formula & system & method & H-C distance (forming bond) [Å] & H-C Mayer bond order (forming bond) \\
\hline
Al(CH₃)₂Cl + CH₃OH → Al(CH₃O)(CH₃)Cl + CH₄ TS (protolysis, gas phase) & reaction path with spin multiplicity 1 & ωB97X-D3(BJ) & 1.47 & 0.39 \\